First-principles data

amorphous ternary oxide containing gallium and zinc in a mole ratio of 1 to 5, O atom (bonded to 4 Zn at 1.87 to 2.12 Å), defect-free, quenched sample 6; LAK on r2SCAN geometries (remark: such values missed their lab check; a learned potential made the glass); C_Q(¹⁷O): 2.44 MHz
amorphous In-Ga-Zn oxide (In:Ga:Zn = 5:1:6), O atom (bonded to 3 In and 1 Zn; 2.81 Å from the defect) at interstitial H (charge +1; as a hydroxyl; nearest metals Zn at 2.2 Å, In at 2.5 Å, Zn at 2.5 Å, In at 2.5 Å and In at 2.6 Å); HSE06 on r2SCAN geometries (remark: such values missed their lab check; a learned potential made the glass); C_Q(¹⁷O): 1.72 MHz
amorphous ternary oxide containing gallium and zinc in a mole ratio of 2 to 1, O atom (bonded to 2 Ga and 1 Zn; 3.96 Å from the defect) at an O vacancy with one H 2.0 Å away (charge -1; as H on metal; the missing O was bonded to 2 Ga and 2 Zn; the metals nearest to the vacant site are Ga at 1.5 Å, Zn at 1.6 Å, Ga at 2.0 Å, Zn at 2.7 Å and Zn at 2.8 Å); LAK on r2SCAN geometries (remark: such values missed their lab check; a learned potential made the glass; metals trap two of the electrons); C_Q(¹⁷O): 4.87 MHz
amorphous indium gallium zinc oxide with an atomic ratio of In:Ga:Zn = 1:1:2, O atom (neighbours Zn at 1.86 Å (which has 3 O), Ga at 1.87 Å (4 O), Ga at 1.89 Å (4 O); 3.33 Å from the defect) at an O vacancy (charge +2; the missing O was bonded to 2 In and 1 Ga; nearest metals In at 2.3 Å, In at 2.3 Å, Ga at 3.2 Å, Ga at 3.3 Å and Ga at 3.3 Å); LAK on r2SCAN geometries (remark: such values missed their lab check; a learned potential made the glass; includes a lasting rearrangement of the glass); C_Q(¹⁷O): 5.11 MHz; EFG asymmetry parameter η: 0.51
amorphous indium gallium zinc oxide with an atomic ratio of In:Ga:Zn = 1:4:1, O atom (bonded to 2 In, 1 Ga and 1 Zn; 2.73 Å from the defect) at an O vacancy holding one H (charge -1; as H on metal; the missing O was bonded to 1 In, 2 Ga and 1 Zn; nearest metals Zn at 2.1 Å, In at 2.2 Å, Ga at 2.2 Å, Ga at 2.8 Å and Zn at 3.1 Å); HSE06 on r2SCAN geometries (remark: such values missed their lab check; a learned potential made the glass; it may ionize in a larger cell; metals trap two of the electrons, and in HSE06 such forms are almost never as stable as charge +1); C_Q(¹⁷O): -2.15 MHz
amorphous Ga2O3, O atom (bonded to 3 Ga; 2.72 Å from the defect) at an O vacancy with one H 2.3 Å away (charge -1; as H on metal; the missing O was bonded to 3 Ga; the metals nearest to the vacant site are Ga at 1.0 Å, Ga at 1.7 Å, Ga at 3.0 Å, Ga at 3.5 Å and Ga at 3.6 Å); HSE06 on r2SCAN geometries (remark: such values missed their lab check; a learned potential made the glass; metals trap two of the electrons; includes a lasting rearrangement of the glass); C_Q(¹⁷O): 6.00 MHz
amorphous In-Zn oxide (In:Zn = 1:2), O atom (bonded to 2 In and 1 Zn; 2.43 Å from the defect) at interstitial H (charge -1; as H on metal; nearest metals Zn at 1.6 Å, Zn at 1.9 Å, In at 2.2 Å, Zn at 3.0 Å and In at 3.4 Å); LAK on r2SCAN geometries (remark: such values missed their lab check; a learned potential made the glass; usually not the lowest form at this charge); C_Q(¹⁷O): 4.36 MHz
amorphous In-Ga oxide (In:Ga = 1:2), O atom (bonded to 3 Ga; 2.95 Å from the defect) at interstitial H (charge -1; as a hydroxyl; nearest metals Ga at 2.3 Å, Ga at 2.5 Å, Ga at 2.5 Å, Ga at 2.6 Å and In at 3.0 Å); HSE06 on r2SCAN geometries (remark: such values missed their lab check; a learned potential made the glass; metals trap two of the electrons, and in HSE06 such forms are almost never as stable as charge +1; includes a lasting rearrangement of the glass); C_Q(¹⁷O): 3.53 MHz
amorphous InGaZnO4 of low density (5.24 g/cm³), O atom (bonded to 2 In, 1 Ga and 1 Zn; 2.93 Å from the defect) at an O vacancy (charge +2; the missing O was bonded to 1 In, 1 Ga and 1 Zn; nearest metals Ga at 2.4 Å, In at 2.5 Å, Zn at 2.6 Å, Ga at 2.8 Å and Zn at 3.3 Å); LAK on r2SCAN geometries (remark: such values missed their lab check; a learned potential made the glass); C_Q(¹⁷O): 2.78 MHz
amorphous In-Ga-Zn oxide (In:Ga:Zn = 1:3:6), O atom (bonded to 4 Zn; to 3 Zn without the defect; 2.59 Å from the defect) at interstitial H (charge -1; as H on metal; nearest metals Zn at 1.7 Å, Zn at 1.9 Å, Zn at 2.0 Å, Zn at 3.1 Å and Zn at 3.4 Å); r2SCAN (remark: such values missed their lab check; a learned potential made the glass; usually not the lowest form at this charge; includes a lasting rearrangement of the glass; the sign means little, as η is near 1); C_Q(¹⁷O): -2.99 MHz; EFG asymmetry parameter η: 0.93
amorphous In-Ga oxide (In:Ga = 1:1), O atom (bonded to 1 In and 2 Ga at 1.84 to 2.07 Å), defect-free, quenched sample 8; LAK on r2SCAN geometries (remark: such values missed their lab check; a learned potential made the glass); C_Q(¹⁷O): 5.61 MHz
amorphous indium gallium zinc oxide with an atomic ratio of In:Ga:Zn = 3:2:1, O atom (bonded to 3 In and 1 Ga; 3.25 Å from the defect) at an O vacancy with one H 6.8 Å away (charge +1; as H on metal; the missing O was bonded to 2 In, 1 Ga and 1 Zn; the metals nearest to the vacant site are Zn at 1.9 Å, In at 1.9 Å, Ga at 2.3 Å, In at 2.5 Å and In at 3.4 Å); HSE06 on r2SCAN geometries (remark: such values missed their lab check; a learned potential made the glass; includes a lasting rearrangement of the glass); C_Q(¹⁷O): 2.03 MHz